Compound & Space group & Case & Functional & Remark & m$_{e}$* [m_0] \\
\hline
CaBiBS$_{4}$ & C2/m & - & r2SCAN+D3(BJ) & doubtful & 0.44 \\
BeZn$_{2}$SeTe$_{2}$ & P3m1 & - & hybrid DFT (HSE06) & - & 0.16 \\
YGaI$_{4}$ & C2/m & - & r2SCAN+rVV10 & doubtful & 0.88 \\
CsRb$_{3}$Pd$_{2}$Se$_{4}$ & Cm & - & DFT (r2SCAN) & - & 0.78 \\
ZrSnTe$_{4}$ & Cmc2$_{1}$ & 2D slab, thickness of 2 layers & rev-vdW-DF2 & - & 0.37 \\
Ca$_{3}$HfZr$_{2}$N$_{6}$ & C2/m & - & HSEsol & doubtful & 0.30 \\
Ba$_{2}$SrB$_{2}$O$_{6}$ & C2/m & - & DFT (PBEsol) & - & 0.61 \\
MgZnGa$_{2}$Al$_{2}$O$_{8}$ & Imm2 & - & BLYP & - & 0.32 \\
HfSeH2 & R-3m & sheet, 1 layer & HSE12s+SOC & - & 0.88 \\
Ga$_{2}$TeSe & Pnma & 2D slab, layer number N = 1 & LDA (VWN) & - & 0.15 \\
Sn$_{2}$SeSC$_{2}$N$_{2}$F$_{2}$ & Pmn2$_{1}$ & - & rev-vdW-DF2 & - & 1.12 \\
discandium trisulfide (Sc$_{2}$S$_{3}$) & P-3m1 & 2D slab, layer number N = 1 & DFT (LDA) & - & 0.85 \\
InAlSe$_{3}$ & R3m & 2D slab, layer number N = 1 & HSE06+D3(BJ) & - & 0.18 \\
Pb2ClF5 & I4mm & - & DFT (r2SCAN) & - & 0.54 \\
La$_{4}$Cu$_{4}$S$_{7}$O & R3m & - & DFT (PBEsol) & doubtful & 2.89 \\
CsNa$_{2}$TaS$_{4}$ & I-42m & - & DFT (LDA) & - & 0.97 \\